Within r²SCAN+rVV10, Mo(CO)6 adsorbed on a full inhibitor layer of benzaldehyde (bound by benzaldehyde → C7H5O* + ½ H2; 2.0 per nm²) on bare W(110) (1.48 nm² cell) is found to have a shortest distance from the molecule's O to the surface's W of 2.19 Å, a z-position of the precursor Mo relative to the top heavy atom of the undisturbed layer of 2.9 Å and a net Bader charge on the adsorbed molecule of -0.24 e.